InAs (F-43m), under a constant hydrostatic tension of 2 GPa, in tension along [100], other stresses relaxed, stress and strain counted from the hydrostatic state by r2SCAN meta-GGA => smallest indium–arsenic separation at maximum stress between atoms that were neighbours at zero strain 2.92 angstrom, longest In-As distance at maximum stress among pairs that are neighbours in the undeformed lattice 2.92 angstrom